L12 Mn₃Pt, point defect Sn_Pt, doped with 12.5% tin by PBEsol+DMFT -> highest long-lived on-site d-electron moment in the paramagnetic (PM) phase 3.743 μ_B, instantaneous d-shell moment (maximum over sites) 3.863 μ_B
monoclinic Ni₅Cu₆ (space group C2/m, #12) by PBEsol+DMFT -> highest long-lived on-site d-electron moment in the paramagnetic (PM) phase 0.250 μ_B, instantaneous d-shell moment (maximum over sites) 0.997 μ_B, quasiparticle mass enhancement 1/Z 1.893
orthorhombic Fe₄Co (space group Fmmm, #69) by PBEsol+DMFT -> highest long-lived on-site d-electron moment in the paramagnetic (PM) phase 1.812 μ_B, instantaneous d-shell moment (maximum over sites) 2.362 μ_B
Cu2Sb-type manganese aluminum germanide (space group P4/nmm, #129), point defect Si_Al, on 1 of 8 sublattice sites by PBEsol+DMFT -> highest long-lived on-site d-electron moment in the paramagnetic (PM) phase 2.163 μ_B, instantaneous d-shell moment (maximum over sites) 2.713 μ_B
Ir2Co (space group I4/mmm), (110) surface, 9.4 Å film by PBEsol+DMFT -> highest long-lived on-site d-electron moment in the paramagnetic (PM) phase 0.988 μ_B, instantaneous d-shell moment (maximum over sites) 1.717 μ_B, quasiparticle mass enhancement 1/Z 1.709
TiMnAl2 (space group P4/mmm), neutral C interstitial, 32-atom cell by PBEsol+DMFT -> highest long-lived on-site d-electron moment in the paramagnetic (PM) phase 2.624 μ_B, instantaneous d-shell moment (maximum over sites) 3.006 μ_B
alpha-OsP4 (space group P21/c), Ru substituting for Os, 1 in 6 by PBEsol+DMFT -> highest long-lived on-site d-electron moment in the paramagnetic (PM) phase 0.000 μ_B, instantaneous d-shell moment (maximum over sites) 1.310 μ_B
hexagonal CrNiP (space group P6̄2m, #189), point defect S_P (9-fold site), on 1 of 9 sublattice sites by PBEsol+DMFT -> highest long-lived on-site d-electron moment in the paramagnetic (PM) phase 2.566 μ_B, instantaneous d-shell moment (maximum over sites) 3.084 μ_B
monoclinic CrRu₂ (space group C2/m, #12), (0 0 1) surface, film thickness 6.0 Å by PBEsol+DMFT -> highest long-lived on-site d-electron moment in the paramagnetic (PM) phase 1.811 μ_B, instantaneous d-shell moment (maximum over sites) 2.743 μ_B, quasiparticle mass enhancement 1/Z 2.504
monoclinic copper germanium selenide (space group Cm, #8), point defect Co_Ge, on 1 of 5 sublattice sites by PBEsol+DMFT -> highest long-lived on-site d-electron moment in the paramagnetic (PM) phase 1.513 μ_B, instantaneous d-shell moment (maximum over sites) 1.896 μ_B
scheelite-type calcium tungstate, point defect Rh_W, doped with 12.5% rhodium by PBEsol+DMFT -> highest long-lived on-site d-electron moment in the paramagnetic (PM) phase 0.556 μ_B, instantaneous d-shell moment (maximum over sites) 1.528 μ_B
hexagonal Ba₃CaRu₂O₉ (space group P6₃/mmc, #194), neutral point defect Ca_Ba (site 1 of 2), supercell size: 30 atoms by PBEsol+DMFT (remark: not the ground state; doubtful: the result may owe much to the strain of another method's geometry) -> highest long-lived on-site d-electron moment in the paramagnetic (PM) phase 1.607 μ_B, instantaneous d-shell moment (maximum over sites) 2.154 μ_B